HSE06 gives Y4AuAsSe2 in P2/m a density of states within about 0.4 eV of the Fermi level of 0.454 states/eV per atom.